According to WC, tetragonal ordered Rb1.5K0.5Se (space group P-4m2, #115) has an average volume per atom of 40.9 Å^3/atom. At the HSE06+D3(BJ) level, monoclinic Zr2PSe2 (space group C2/m, #12) shows an average volume per atom of 20.9 Å^3/atom. At the DFT-HSE06 level, orthorhombic La2Zn3Ge (space group Pmm2, #25) shows an average volume per atom of 23.8 Å^3/atom. According to DFT-PBEsol, MgIn2SeS3 (space group P1) (+1.2% uniaxial strain along [100]) has an average volume per atom of 25.7 Å^3/atom. According to CHGNet 0.3.0 (machine-learned potential), Cd2SeTe (space group P-4m2) has an average volume per atom of 33.0 Å^3/atom. According to PET-OMat-S (machine-learned potential), NiAs-type BaO has an average volume per atom of 21.4 Å^3/atom. At the SCAN level, orthorhombic PtSiS (space group Pca2_1, #29) shows an average volume per atom of 16.0 Å^3/atom. At the DFT-r2SCAN level, hexagonal Pd2Ge (space group P-62m, #189) (-1% equibiaxial strain in (0001)) shows an average volume per atom of 15.0 Å^3/atom. At the DFT-HSE06 level, orthorhombic Cs4Mg2Cd2AsP3 (space group Fmm2, #42) shows an average volume per atom of 30.5 Å^3/atom. At the PET-OMat-S (machine-learned potential) level, Mn3FeCo2Ni2 (space group C222) shows an average volume per atom of 11.1 Å^3/atom. According to DFT-PBEsol, orthorhombic CaScCuTe3 (space group Cmcm, #63) has an average volume per atom of 25.5 Å^3/atom. According to DFT-PBEsol, trigonal In2AlP2As (space group P3m1, #156) (-0.5% equibiaxial strain in (0001)) has an average volume per atom of 24.4 Å^3/atom. According to EAM (force field), tetragonal MgZr4Cu (space group P4/mmm, #123) has an average volume per atom of 20.5 Å^3/atom. At the SOGGA level, monoclinic Mg2Hg4Se5S (space group Cm, #8) shows an average volume per atom of 27.0 Å^3/atom. According to DFT-PBEsol, rhombohedral In5Ga2P7 (space group R3m, #160) has an average volume per atom of 23.9 Å^3/atom. According to CHGNet 0.3.0+D3(BJ) (machine-learned potential), tetragonal Ga3NP2 (space group I-4m2, #119) (uniaxial strain ε = -3% along [001]) has an average volume per atom of 16.9 Å^3/atom.